First-principles data

scalar-relativistic MP2 run on isolated neutral Be–Ru atom pair, lowest electronic state found, head-on collision, by centre-of-mass energy (remark: not checked against measurements) finished: classical turning point at 1 eV = 1.447 Å, classical turning point at 3 eV = 1.365 Å, classical turning point at 10 eV = 1.201 Å, classical turning point at 30 eV = 0.981 Å, classical turning point at 100 eV = 0.750 Å, classical turning point at 300 eV = 0.542 Å
r2SCAN meta-GGA run on CoSi2 (Fm-3m), interstitial Cu diffusion (remark: not checked against measurements; a lower, disordered structure isn't counted) finished: migration energy for three-dimensional diffusion = 3.01 eV, formation energy of the highest transition state for Cu migration, referenced to bulk Cu = 3.61 eV, true interstitial energy above the ground-state configuration on a host lattice site = 0.32 eV, migration barrier for purely interstitial diffusion, without occupying a host lattice site = 4.16 eV
scalar-relativistic r²SCAN run on isolated neutral Te–Hf atom pair, lowest electronic state found, spin-unrestricted finished: mean-square total spin ⟨S²⟩ at a distance of 0.4 Å = 1.00, mean-square total spin ⟨S²⟩ at a distance of 0.45 Å = 2.00, mean-square total spin ⟨S²⟩ at a distance of 0.5 Å = 0.39, mean-square total spin ⟨S²⟩ at a distance of 0.6 Å = 0.00, mean-square total spin ⟨S²⟩ at a distance of 0.7 Å = 0.00, mean-square total spin ⟨S²⟩ at a distance of 0.8 Å = 0.00
HSE06-D3(BJ)//r²SCAN+rVV10 run on Si(001) 2×1 surface without co-adsorbates, reaction SiH3* → SiH2* + H* (decomposition of an adsorbed fragment; the group's H moves to a surface Si atom that is three or more bonds from its site, and its Si atom bonds to a surface Si atom that is two bonds from its site) at the two atoms of one dimer (Ge-SiH3 and Ge-H), 2.36 nm² cell (remark: r2SCAN+rVV10 missed its lab check on barriers; a bare dimer is flat rather than buckled in some state; a lower path may exist; a spin crossing wasn't calculated) finished: activation barrier = 0.97 eV, reverse activation barrier E_a(rev) = 1.56 eV
transition-state theory on rev-vdW-DF2//r²SCAN+rVV10 run on clean (110) facet of Mo, reaction MoO2Cl2 → MoO2Cl* + Cl* at a full inhibitor layer of pyrrole (bound by pyrrole → C4H4N* + ½ H2; 4.6 per nm²), 1.54 nm² cell, gas at 10 Pa (remark: not checked against measurements; from a constrained structure, not a true saddle; the adsorbed precursor is ionized, so this holds only at about one per cell; the inhibitors move aside, over an unknown barrier; the top may be a constrained point on the way into the layer; with estimated vibrations) finished: log10 of the first-order rate constant for reaction of the adsorbed species, in s⁻¹, at 400 °C = 9.6
r²SCAN+rVV10 run on monoclinic (P21/c) Hf0.5Zr0.5O2 with Ce on 6.25% of the cation sites, clamped to the polar phase's (001) plane at +1% biaxial strain, in its own lowest orientation, one quasi-random Hf15Zr15Ce2O64 cell finished: average Bader charge per Ce atom = 2.41 e, average Bader charge per Hf atom = 2.72 e, average Bader charge per Zr atom = 2.68 e, average Bader charge per O atom = -1.34 e
ωB97M-V//r²SCAN+rVV10 with a CCSD(T) cluster correction run on Cl-terminated Ge(110), reaction H2(g) + Cl* → H* + HCl(g) (exchange with a surface group; the two bonds swap partners) at a surface Ge atom, 1.36 nm² cell (remark: not checked against measurements; includes the strain of a crowded layer) finished: adsorption energy before reaction, E(adsorbed) − E(separated) = -0.06 eV, energy of the separated products relative to the separated reactants = 0.08 eV, energy of reaction from isolated reactants to adsorbed products, before any product desorbs = -0.12 eV, energy required to desorb the gaseous product = 0.20 eV
harmonic transition-state theory on RPBE//rev-vdW-DF2 run on surface reaction CH2CHCHCH2_ads → CH2CHCHCH_ads + H_ads on single-crystal Ru(10-15) finished: log10(k_f/s⁻¹) at 200 °C = 1.6, log10(k_f/s⁻¹) at 300 °C = 3.6, log10(k_f/s⁻¹) at 400 °C = 5.0, base-10 logarithm of the per-site reverse rate constant in s⁻¹ at 300 °C and unit coverages = 7.8, log10 of the fraction of gas-phase collisions with the surface that lead to reaction at 300 °C = 0.0
HSE06 hybrid DFT run on zinc-blende InP, substitutional S impurity at the P site, charge +1 finished: S self-force constant (same in all directions) = 6.7 eV/Å²
r²SCAN+rVV10 run on coincidence interface of NiAl(110) with Al-terminated α-Al2O3(0001), matched at 8:5 surface cells, rotated by 0°, Al2O3 strained by -1.8% and -3.7% (remark: the same calculation in r2SCAN missed its lab check; an idealized interface; the partner is strained, as a thick film wouldn't be; a lower structure may exist; the conductor's atoms have changed the termination) finished: work of adhesion (W_adh) = 2.37 J m-2
PBEsol on r²SCAN+rVV10 geometries run on short-circuited metal-insulator-metal stack (metal: Mo(110), insulator: wurtzite AlN(0001)), 12 cation planes thick, bcc Mo strained to fit the film, abrupt single-domain model (remark: not checked against measurements) finished: internal electric field along the film normal (positive along the polarization) = 2.2 MV/cm
ωB97M-V//PBE0-D3(BJ) run on the gas-phase reaction MoHCl3(NCMe)2 → MoCl2(NCMe)2 + HCl, NCMe: acetonitrile (remark: not checked against measurements; the products need a change of spin) finished: Δ‡H at 298 K (one step) = 143.2 kJ/mol, activation Gibbs energy ΔG‡ at 298 K and 1 bar for a single step = 137 kJ/mol, activation Gibbs energy ΔG‡ at 500 K and 1 bar for a single step = 134 kJ/mol, activation Gibbs energy ΔG‡ at 700 K and 1 bar for a single step = 132 kJ/mol
r2SCAN meta-GGA run on polar orthorhombic (Pca21) Hf0.5Zr0.5O2 with Al on 6.25% of the cation sites, Ga on 6.25% of the cation sites and compensating vacancies on 3.12% of the O sites, stress-free, one quasi-random Hf14Zr14Al2Ga2O62 cell (remark: not checked against measurements; the polar phase is strongly distorted) finished: mean optical dielectric constant = 4.66
PBEsol on r²SCAN geometries run on amorphous ZrO2 between TiN(001) electrodes, mean line of the regular Ti atoms inside the electrode in a stack (remark: one small model of the interface; the stack has a lower, rebuilt form) finished: SD of the initial-state Ti 2p CLS over atomic sites = 0.03 eV
RPBE//rev-vdW-DF2 run on reaction Nb(N(CH3)2)5* + H* → Nb(N(CH3)2)4* + HN(CH3)2* on Si-terminated NbSi2(10-12) (remark: the saddle is only one stage's, and another may be higher; DFT didn't follow the whole path) finished: E_a relative to separately adsorbed reactants = 0.52 eV
HISS run on wurtzite GaN (P63mc), substitutional Si impurity at the N site, net spin 1 μB at charge 0 and 0 μB at charge -1 finished: offset ΔQ of the potential energy curve minima for charge states 0 and -1 = 1.48 amu^½ Å, largest single-atom relaxation between charge states 0 and -1 = 0.09 Å
HSE06 hybrid DFT run on oxygen vacancy with incorporated sulfur near the interface between amorphous Al2O3 and the amorphous In3GaZn2O8 beneath it, 0.4 Å into the amorphous Al2O3 from interface 1 (remark: one site in one model; this method missed its lab check) finished: (+2/0) charge transition level above the a-In3GaZn2O8 VBM = 1.74 eV
DFT (PBEsol) run on Cu at the Σ11 STGB (boundary plane (113), tilt axis [1-10]) in fcc Ir, 1.17 solute atoms per nm² (remark: the same calculation in r2SCAN missed its lab check) finished: most negative segregation energy among the sites, from the most stable site in bulk Ir (negative = attractive) = -0.23 eV
HSE06 on r²SCAN geometries run on In-Ga-O in the amorphous phase (In:Ga at. ratio 1:5), In atom (bonded to 5 O; 3.94 Å from the defect) at an O vacancy holding two H (charge +2; as one H on metal and a hydroxyl; the missing O was bonded to 1 In and 3 Ga; nearest metals Ga at 1.9 Å, Ga at 2.2 Å, Ga at 2.3 Å, In at 2.5 Å and Ga at 3.6 Å) (remark: such values missed their lab check, which had only other elements; a learned potential made the glass) finished: ¹¹⁵In quadrupolar coupling constant C_Q = 342 MHz
CCSD(T)//PBE0-D3(BJ) run on the gas-phase reaction TaCl4(NHEt) → TaCl4 + NHEt (remark: not checked against measurements) finished: BDE at 298 K = 341.2 kJ/mol
LAK on r²SCAN geometries run on low-density amorphous InGaZnO4 (5.53 g/cm³), Zn atom (bonded to 4 O; 3.50 Å from the defect) at an O vacancy holding one H (charge -1; as H on metal; the missing O was bonded to 2 In and 1 Ga; nearest metals Ga at 2.0 Å, In at 2.6 Å, In at 2.9 Å, Ga at 2.9 Å and Zn at 3.3 Å) (remark: such values missed their lab check; a learned potential made the glass; metals trap two of the electrons, and in HSE06 such forms are almost never as stable as charge +1; the sign means little, as η is near 1) finished: ⁶⁷Zn NMR quadrupolar coupling parameter C_Q = 14.8 MHz
harmonic transition-state theory on rev-vdW-DF2 run on the reaction CH2NH* → CH2* + NH* on Al-terminated Al3Ta(110) (remark: this method missed its lab check on barriers) finished: log10(k_f/s⁻¹) at 200 °C = 4.9, log10(k_f/s⁻¹) at 300 °C = 6.5, log10(k_f/s⁻¹) at 400 °C = 7.6, base-10 logarithm of the per-site reverse rate constant in s⁻¹ at 300 °C and unit coverages = -2.4, log10 of the fraction of gas-phase collisions with the surface that lead to reaction at 300 °C = 0.0
r²SCAN+rVV10 run on regular Al-O bond near the interface of Al2O3 on Ga-terminated GaAs(001), 1.2 Å into the amorphous Al2O3 from interface 1, the upper cation-terminated (001) face of GaAs against Al2O3, total charge 0, reaction: Al-O + HF → Al-F + H-O (remark: one path at one site in one model; the bonds that change differ from those named; may include a change elsewhere in the stack; the start is hardly a minimum; not checked against measurements) finished: barrier for the forward reaction = 0.02 eV, energy change of the reaction (products minus reactants) = -1.53 eV
r²SCAN-D4//ωB97X-D3(BJ) run on the gas-phase protolysis SiBr4 + HCl → SiBr3Cl + HBr (remark: the same calculation in ωB97M-V missed its lab check on activation energies) finished: H(TS) − H(separated reactants) at 298 K on the singlet (S = 0) surface = 146.2 kJ/mol
r²SCAN+rVV10 run on HNMe2 adsorbed on Si(100)-(2×1), with one NH2 and one H on each dimer, and every NH2 on the same side of the row, coverage 0.85 per nm², intact finished: adsorbate net charge from Bader analysis = 0.01 e, adsorption-induced change in vacuum level, ΔE_vac = -0.12 eV
HISS run on V_O in amorphous In-Zn-O (In:Zn = 1:3 at. ratio), 153-atom sample no. 4 (remark: a learned potential made the glass; not checked against measurements) finished: E_CBM − ε(+2/0), each charge state in its own ground-state site = 0.04 eV
r2SCAN meta-GGA run on amorphous phase of In-Ga-Zn-O with 1:3:2 cation stoichiometry, O atom (bonded to 3 Zn; to 1 Ga and 3 Zn without the defect; 2.33 Å from the defect) at an O vacancy (charge +2; the missing O was bonded to 1 Ga and 2 Zn; nearest metals Zn at 2.4 Å, Zn at 2.6 Å, Ga at 2.8 Å, Ga at 3.4 Å and Ga at 3.4 Å) (remark: such values missed their lab check; a learned potential made the glass) finished: nuclear quadrupole coupling constant C_Q of ¹⁷O = 5.37 MHz, electric-field-gradient (EFG) asymmetry η = 0.28
PBEsol ΔSCF on r²SCAN+rVV10 geometries run on hydroxyl-covered monoclinic HfO2(-111) with OH densities of 2.3 nm⁻² (terminal) and 2.3 nm⁻² (bridging), N atom (in C4H11HfN2; bonded to 2 C and Hf, and to Hf of the surface; N-C 1.47 to 1.48 Å, N-Hf 2.16 Å, N-surface Hf 2.55 Å) of the adsorbed product of the step O-Hf(NMe2)3* → O-Hf(NMe2)(NMeCH2)* + HNMe2 (earlier: Hf(NMe2)4 binds at O-H and loses NMe2 as HNMe2), coverage 0.76 per nm² (remark: its lab check passed, but had no case like this; the product may have lower forms) finished: N 1s XPS peak position on a binding-energy scale zeroed at the adsorbate-free surface's vacuum level and calibrated with one measured line = 403.49 eV
r²SCAN+rVV10 with HSE06 band edges run on monoclinic As2Se3 (P21/c), F on Se's site, on the 4e site with 2 As neighbours at a mean 2.41 Å, with the pure elements as reservoirs (remark: not checked against measurements) finished: defect formation energy at mid-gap = -1.72 eV, favoured charge state with the Fermi energy at the middle of the band gap = 0.00 e
HSE06-D3(BJ)//r²SCAN+rVV10 run on LiF(100), reaction Li* + F* + Hhfac(g) → Li vacancy + Li(hfac)(g) + HF(g) at a top Li atom (originally bonded to 5 F), 1.18 nm² cell (remark: r2SCAN+rVV10 missed its lab check on which materials etch) finished: energy change of the overall reaction per etched atom = 3.09 eV
PBE0-D3(BJ) on r²SCAN+rVV10 geometries run on amorphous Zn2SiO4, reaction Zn-O + H2O → Zn-OH + H-O of one molecule with one Zn-O bond, at one 2.07 Å bond picked as typical, with the attacked Zn bonded to 5 O, and the leaving O to 1 Si and 3 Zn at angles of 96°, 117° and 121° to the bond (remark: not checked against measurements; a learned potential made the glass; other bonds change too; the search is unsure in glasses with a metal) finished: energy of the pre-reaction complex relative to the gas-phase molecule and the bare glass = 0.59 eV
ωB97M-V//ωB97X-D3(BJ) run on gaseous IrH, name: iridium monohydride finished: ground-state multiplicity = 3